Formula; Method; Remark; Calculated Tauc optical gap [eV]; Optical constant n at 633 nm
non-crystalline Si0.56Al0.44O0.76N0.68; r2SCAN with HSE06's shift; a learned potential made the glass; 5.108; 1.818